crystal; case; functional; remark; intrinsic activation energy (relative to the adsorbed reactant) [eV]; transition state energy with respect to the separated reactants [eV]; reverse barrier [eV]; largest cumulative energy rise between any state and a later one on the reaction pathway [eV]
Si0.5Ge0.5(100)-(2×1) slab with every dimer atom bonded to a single F; etch step F2(g) → F (on a further Ge and a further Si) + F (on the site's own Si), with the surface's Ge-Si parted (the first reaction of F2 near the Si-Ge dimer bond of (*Ge)2(*GeF)SiF), near the site: one Ge atom starts bonded to F at 1.74, Si at 2.40, Si at 2.41, Si at 2.46 Å, 1.22 nm² cell; RPBE//r²SCAN+rVV10; "r2SCAN+rVV10 missed its lab check on barriers; another bond may react more easily; one random arrangement of the alloy; the saddle may be that of another motion"; -0.04; 0.16; 6.16; 0.20